{"formula": "GaN (gallium(III) nitride)", "case": "Ga_N center, charge -1, spin 1/2, about Cs symmetry, nucleus: Ga with 4 N at 1.91 to 1.95 Å, 4.94 Å from the atom with the most spin, mean of 2 alike", "xc": "r2SCAN on HSE06 geometries", "remark": "the isotropic part lacks core polarization; in a test radical the isotropic part was over 25% off the all-electron value", "gallium-69 contact hyperfine constant [MHz]": 36.3, "Ga-69 dipolar hyperfine constant A_dip (A∥ = A_iso + 2A_dip) [MHz]": 2.83}